{"compound": "clean Si(001)-2×1, strained by +3.0% in its plane", "system": "reaction SiH3CH3(g) → SiH2CH3* + H* (dissociative adsorption) at the two atoms of one dimer (bare Si and bare Si), 2.51 nm² cell", "method": "HSE06-D3(BJ)//r2SCAN+rVV10", "remark": "not checked against measurements", "E_ads of the unreacted molecule (negative = bound) [eV]": -0.72, "reaction energy from separated reactants to product [eV]": -2.45}